Formula; Space group; System; Functional; Remark; Result
hexagonal SrSnSi3O9; P-6c2; point defect V_Sr; r²SCAN with HSE06 band edges; further charges may be stable; "no-phonon line energy for electron trapping by the defect in charge state -1 3.65 eV; reorganization energy for electron capture by the q = -1 defect 1.44 eV; mean phonon energy of the q → q − 1 electron-capture transition with q = -1 77 meV; lower bound on the Huang–Rhys factor S for electron capture in charge state -1 18.6; classical barrier for nonradiative electron capture in the -1 charge state 0.85 eV; peak emission energy E_em for electron capture at charge -1 (if radiative) 2.21 eV"
YAG (YAG); Ia-3d; point defect N_O; r²SCAN with HSE06 band edges; -; "no-phonon line energy for electron trapping by the defect in charge state 0 3.40 eV; reorganization energy for electron capture by the q = 0 defect 1.26 eV; mean phonon energy of the q → q − 1 electron-capture transition with q = 0 67 meV; lower bound on the Huang–Rhys factor S for electron capture in charge state 0 18.7; classical barrier for nonradiative electron capture in the 0 charge state 0.91 eV; peak emission energy E_em for electron capture at charge 0 (if radiative) 2.15 eV"
V2O3(SeO3)2; P21/c; Cl on O's site, site 4e at 0.06 0.54 0.84; r²SCAN+rVV10 with HSE06 band edges; further charges may be stable; "ZPL (h⁺ capture at q = 0) 2.41 eV; Franck–Condon relaxation energy on hole trapping by the 0 charge state 0.63 eV; avg. phonon energy (h⁺ capture at q = 0) 79 meV; lower bound on the HR factor for hole capture at charge 0 7.9; classical barrier for nonradiative hole capture in charge state 0 1.27 eV; PL peak position for radiative hole capture by the 0 charge state 1.78 eV"
orthorhombic strontium hydroxide; Pnma; point defect Sr_i; r²SCAN with HSE06 band edges; further charges may be stable; "ZPL (h⁺ capture at q = +1) 4.93 eV; Franck–Condon relaxation energy on hole trapping by the +1 charge state 1.87 eV; PL peak position for radiative hole capture by the +1 charge state 3.05 eV; emission FWHM at room temperature for hole capture in charge state +1 1.04 eV"
orthorhombic Dy2ZnS4; Pnma; point defect Zn_Dy, on the 4a site, fractional coordinates 0, 0, 0; r²SCAN with HSE06 band edges; -; "no-phonon line energy for electron trapping by the defect in charge state 0 2.64 eV; reorganization energy for electron capture by the q = 0 defect 0.64 eV; mean phonon energy of the q → q − 1 electron-capture transition with q = 0 21 meV; lower bound on the Huang–Rhys factor S for electron capture in charge state 0 30.6; classical barrier for nonradiative electron capture in the 0 charge state 1.57 eV; peak emission energy E_em for electron capture at charge 0 (if radiative) 2.00 eV"
monoclinic Zn3SeS2; Cc; point defect Ni_Zn, on the 4a site, fractional coordinates 0.02, 0.41, 0.01; r²SCAN with HSE06 band edges; -; "ZPL (h⁺ capture at q = -1) 2.11 eV; Franck–Condon relaxation energy on hole trapping by the -1 charge state 0.23 eV; avg. phonon energy (h⁺ capture at q = -1) 25 meV; lower bound on the HR factor for hole capture at charge -1 9.4; classical barrier for nonradiative hole capture in charge state -1 3.81 eV; PL peak position for radiative hole capture by the -1 charge state 1.88 eV"
monoclinic Mg2HfO4; C2/m; point defect V_Mg; r²SCAN with HSE06 band edges; -; "no-phonon line energy for electron trapping by the defect in charge state -1 3.52 eV; reorganization energy for electron capture by the q = -1 defect 1.48 eV; mean phonon energy of the q → q − 1 electron-capture transition with q = -1 53 meV; lower bound on the Huang–Rhys factor S for electron capture in charge state -1 28.2; classical barrier for nonradiative electron capture in the -1 charge state 0.70 eV; peak emission energy E_em for electron capture at charge -1 (if radiative) 2.04 eV"
monoclinic LaSb3Te6; P2_1/m; point defect Te_i; r²SCAN+rVV10 with HSE06 band edges; -; "no-phonon line energy for electron trapping by the defect in charge state +2 0.54 eV; reorganization energy for electron capture by the q = +2 defect 0.42 eV"
3R-tungsten diselenide; R3m; point defect W_Se, on the 3a site, fractional coordinates 0, 0, 0.42; r²SCAN+rVV10 with HSE06 band edges; -; "no-phonon line energy for electron trapping by the defect in charge state +1 0.89 eV; reorganization energy for electron capture by the q = +1 defect 0.06 eV; peak emission energy E_em for electron capture at charge +1 (if radiative) 0.83 eV; PL band width W(300 K) for electron capture by the +1 state 0.14 eV"
β-RbSmMo2O8; -; point defect F_O, on the 8d position, fractional coordinates 0.24, 0.41, 0.68; r²SCAN with HSE06 band edges; -; "ZPL (h⁺ capture at q = 0) 3.83 eV; Franck–Condon relaxation energy on hole trapping by the 0 charge state 1.52 eV; avg. phonon energy (h⁺ capture at q = 0) 59 meV; classical barrier for nonradiative hole capture in charge state 0 0.87 eV; PL peak position for radiative hole capture by the 0 charge state 2.31 eV; emission FWHM at room temperature for hole capture in charge state 0 0.78 eV"
triclinic Ba2YAlSe5; P-1; point defect V_Y; r²SCAN+rVV10 with HSE06 band edges; -; "no-phonon line energy for electron trapping by the defect in charge state +1 1.43 eV; reorganization energy for electron capture by the q = +1 defect 1.03 eV; mean phonon energy of the q → q − 1 electron-capture transition with q = +1 17 meV; lower bound on the Huang–Rhys factor S for electron capture in charge state +1 61.4; classical barrier for nonradiative electron capture in the +1 charge state 0.04 eV"
orthorhombic LaGaOS2; Pbcm; point defect Zr_La; r²SCAN with HSE06 band edges; -; "ZPL (h⁺ capture at q = 0) 1.94 eV; Franck–Condon relaxation energy on hole trapping by the 0 charge state 0.63 eV; avg. phonon energy (h⁺ capture at q = 0) 31 meV; classical barrier for nonradiative hole capture in charge state 0 0.68 eV; PL peak position for radiative hole capture by the 0 charge state 1.31 eV; emission FWHM at room temperature for hole capture in charge state 0 0.45 eV"